DFT results

formula	space group	system	functional	result
orthorhombic Al2Ga5Sb7	No. 44	neutral vacancy on the aluminum sublattice (VAl), 28-atom cell, chemical potentials of the pure elements	PET-OMat-S (machine-learned potential)	defect formation enthalpy ΔHf 2.0 eV
monoclinic AlScN2	No. 12	neutral vacancy on the nitrogen sublattice (VN), +1% biaxial strain in the (11-20) plane (cubic {110}), 36-atom supercell, referenced to the pure elements	PET-MAD-S 1.6 (machine-learned potential)	defect formation enthalpy ΔHf 4.5 eV
cubic HgY	No. 221	neutral oxygen in an interstitial position (O_i), calculated in a cell of 32 atoms	LDA	density of states N(E) averaged over approximately EF ± 0.4 eV 0.844 states/eV per atom
C49 titanium disilicide	-	germanium substitutional on silicon (GeSi) (12-fold site), 25% Ge doping	PBEsol	lattice parameter a 3.541 Å; unit-cell edge length b 13.60 Å; c-axis lattice parameter 3.578 Å; average distance from the impurity site to the 12 nearest atoms 2.800 Å; change in average atomic volume 3.119 %
tetragonal SnTiSrBaO6	No. 82	-	r²SCAN	bulk modulus 171 GPa
tetragonal InScLi2O4	No. 119	(100) slab, 4.2 Å thick layer	PBEsol	CBM depth below vacuum 2.9 eV
In4As3P	P-43m	-	GFN1-xTB (tight binding)	isotropic shear modulus μ (Hill approximation) 14.99 GPa; Young's modulus (Voigt–Reuss–Hill average) 41.32 GPa; excess enthalpy over a mechanical mixture of F-43m InAs and F-43m InP -18.67 meV/atom; Hill-averaged Poisson ratio 0.378; Vickers hardness predicted by an empirical model 2.264 GPa; longitudinal wave speed cL in a polycrystal 3.774 km s⁻¹
Hf3SSe2Te3	-	isolated sheet	PBEsol	E_vac − EF 4.8 eV